Simulation summary

When O vacancy with added F near the amorphous ZrO2/amorphous Al2O3 interface (depth in a-Al2O3 = 0.1 Å, relative to interface 1) is calculated with r²SCAN (remark: one site in one model; one charge is only metastable; the glass itself may hold the carrier; the same calculation in HSE06 missed its lab check), the transition level above valence band of amorphous ZrO2 (+2/+1) is -0.10 eV.

When the band of the C-H stretch of CH bonded to two C and Ru (5 modes per cell) at the reacting site before the step O-Ru(C5H5)* + H2O → O-Ru(OH)* + CpH (earlier: RuCp2 binds at O-H and loses Cp as CpH) on α-cristobalite SiO2(101) slab bearing 4.9 single silanols (≡Si-OH) per square nanometer of surface (lateral cell size 1.6 nm²) is calculated with PBEsol, the mean length of the stretching bonds is 1.092 Å.

When technetium replacing hafnium in monoclinic HfO2 (charge -1, spin 1, about C1 symmetry, nucleus: O with 3 Hf at 2.12 to 2.23 Å and 1 Tc at 2.23 Å, 2.23 Å from the atom with the most spin) is calculated with HSE06, the principal ¹⁷O hyperfine value (smallest in size) is -4.12 MHz, the principal ¹⁷O hyperfine value (middle in size) is -5.13 MHz, the principal ¹⁷O hyperfine value (largest in size) is -10.4 MHz and the core-polarization part of the isotropic ¹⁷O hyperfine coupling is 0.95 MHz.

We ran r²SCAN on r²SCAN+rVV10 geometries on a surface O atom (bonded to 3 Zn, and to Si of the adsorbate; 0.1 Å above the adsorbate-free surface's top heavy atom) beside the adsorbed product of the step SiH(NMe2)3 → SiH(NMe2)2* + NMe2* on pristine wurtzite ZnO(10-10) (at a coverage of 0.75/nm²) (remark: the product may have lower forms) and found that its Bader charge of O (ground state) is -1.50 e and its Bader charge of O (with the core hole, counting its charge) is -0.91 e.

When a near-interface Si dangling bond backbonded to 2 Si + 1 O, SiO2 on Si(001), model 3 (0.7 Å into the Si from interface 2, total charge -1, reaction: Si-H + H in a bond of the channel → bare Si + H2) is calculated with HSE06 (remark: one path at one site in one model; the bonds that change differ from those named; the products have a lower arrangement; this method missed its lab check), the energy of the final state relative to the neutral dangling bond alone, H2 in the gas and an electron at the conduction edge of Si is 0.86 eV.

We ran r²SCAN on r²SCAN+rVV10 geometries on a Cl atom (bonded to 3 Au of the surface) of the adsorbed product of the step TiCl4 → TiCl3* + Cl* on clean Au(111) (at a coverage of 0.86/nm²) (remark: the real surface's full reconstruction is left out; the product may have lower forms) and found that its Bader charge of Cl (ground state) is -0.42 e, its Bader charge of Cl (with the core hole, counting its charge) is 0.02 e and its adsorbate's gain of Bader electrons with the core hole (which overstates the charge transfer) is 0.60.

We ran r²SCAN on nitrogen replacing oxygen neighboring tantalum replacing hafnium in ordered Hf0.5Zr0.5O2 [Pc] (alloy with ordered site occupancies, energetically preferred defect structure taken separately for each charge) (remark: the supercell may bias an open shell's anisotropy; not checked against measurements) and found that its slope of the formation energy with tensile biaxial strain in the (001) plane (charge -1, Fermi level at the valence band top) is -4 meV/% and its slope of the formation energy with tensile strain under uniaxial stress along [100] (charge -1, Fermi level at the valence band top) is 33 meV/%.

When the phosphorus interstitial in sphalerite (ZnS) is calculated with r²SCAN with HSE06 band edges (remark: a lower state may be missing; a charge may not be stable; the host's gap may be too narrow), the transition level above valence band (+2/+1) is 0.61 eV and the transition level below conduction band (+2/+1) is 2.76 eV.

We ran r²SCAN ΔSCF on r²SCAN+rVV10 geometries on an O atom (bonded to C, and to In of the surface) of intact adsorbed HCOOH on bare InP(110) (coverage 0.68 per nm²) (remark: not checked against measurements; less sure, as electrons probably drifted into a level that the hole pulls down) and found that its core-level O 1s binding-energy shift (relative to O bonded to C in gaseous HCOOH) is -1.22 eV and its final-state (screening) part of the O 1s shift (relative to O bonded to C in gaseous HCOOH) is -2.53 eV.

We ran r²SCAN on HSE06 geometries on iron replacing hafnium in hafnon (HfSiO4) (charge 0, spin 3, about C1 symmetry, nucleus: O with 1 Si at 1.67 Å and 1 Hf at 2.14 Å, 2.8 Å from the atom with the most spin) (remark: the ground state is unsure; in a test radical the isotropic part was over 25% off the all-electron value) and found that its isotropic ¹⁷O hyperfine coupling a is -13.6 MHz and its axial ¹⁷O hyperfine coupling b (A∥ = a + 2b) is -16.3 MHz.

When Mo(CO)6 adsorbed on Mo(321) precovered with 10.8 O per nm² (1.67 nm² cell) is calculated with RPBE//rev-vdW-DF2 (remark: the same calculation in rev-vdW-DF2 missed its lab check on clean surfaces; an adsorbed state may be short-lived), the adsorption energy (negative if bound) is 0.27 eV.

When an extra Mo atom in amorphous MgSiO3 (Fermi level at mid-gap) is calculated with r²SCAN+rVV10 on r²SCAN geometries (remark: not checked against measurements; a learned potential made the glass; a higher charge may be more stable), the most stable charge state is 3 e.